Task: estimate the BLYP result for a neutral Cu vacancy in Ir2NiCu2Al3 in Cmm2 (32-atom cell).
Answer: DOS within ~0.4 eV of E_F 0.510 states/eV per atom

Q: What does PBEsol+DMFT give for neutral interstitial carbon in InZnFe6N2 in Fm-3m, No. 225 (40-atom host supercell)?
A: The largest local d moment surviving at long times in the paramagnet is 1.296 μ_B and the largest instantaneous d-shell moment m_inst is 2.083 μ_B.

Q: What does r2SCAN give for KRb2TiCl6 in R-3?
A: The magnetic moment per atom is 0.1 μ_B/atom.

Task: estimate the r2SCAN result for chlorine at the arsenic position in B8 aluminum arsenide (1-in-18 replacement).
Answer: lattice constant a 3.745 angstrom, unit cell dimension c 6.019 angstrom, average nearest-neighbor distance at the 6-coordinate dopant site 2.858 angstrom and volume change per atom 1.071 %

Q: What does HSEsol+SOC give for the (11-20) NiBaGe2 surface in R-3m, No. 166 (8.1 Å thick layer)?
A: The calculated band-gap energy is 0.0 eV.

Q: What does PBEsol give for the (010) Zn2CdS3 surface in Cc, No. 9 (17.6 Å thick layer)?
A: The surface formation energy is 0.5 J/m2.

Q: What does HISS give for the (100) In3N2P surface in Imm2, No. 44 (5.6 Å thick layer)?
A: The ionisation energy is 5.9 eV.

Task: estimate the r2SCAN result for the (010) Co3WTi2Ge3 surface in Amm2, No. 38 (5.2 Å thick layer).
Answer: DOS within ~0.2 eV of E_F 0.593 states/eV per atom, spin polarisation near the Fermi level 24.21 % and largest on-site spin moment 1.581 μ_B

Task: estimate the r2SCAN result for the (10-10) MnY6As2 surface in P-62m, No. 189 (6.7 Å thick layer).
Answer: work function 3.1 eV

Task: estimate the r2SCAN+SOC result for a neutral Sn vacancy in MgAgSn in I4/mmm (30-atom cell).
Answer: DOS within ~0.4 eV of E_F 0.350 states/eV per atom

In experiments on Cs2RbGaF6 (Fm-3m), a = 9.129 Å (cubic Fm-3m).
Task: estimate the HSE06 result for Cs2RbGaF6 in Fm-3m.
Answer: lattice constant a 9.237 angstrom, D_calc 4.509 g cm⁻³, mean nearest-neighbour (NN) spacing 2.265 angstrom and smallest interatomic separation 1.908 angstrom

Task: estimate the PBEsol result for a neutral Zr-on-Si antisite (site 2 of 3) in Zr2PtNi3Si4 in P-4m2 (40-atom cell).
Answer: DOS within ~0.4 eV of E_F 0.496 states/eV per atom

Task: estimate the r2SCAN+rVV10 result for Ni4PtFe3 in R-3m, No. 166.
Answer: DOS within ~0.4 eV of E_F 0.773 states/eV per atom, spin polarisation near the Fermi level -66.36 % and largest on-site spin moment 3.061 μ_B

Task: estimate the HISS result for tungsten at the zirconium position in Ir6Zr2B in P4/mmm, No. 123 (1-in-8 replacement).
Answer: DOS within ~0.4 eV of E_F 0.271 states/eV per atom

Q: What does BEEF-vdW give for Ag4PdNi3Mg in Imm2, No. 44?
A: The ΔH_f is 0.0 eV atom⁻¹.

Task: estimate the PBEsol result for Ga3PdSc4 in P4/mmm, No. 123.
Answer: DOS within ~0.4 eV of E_F 0.578 states/eV per atom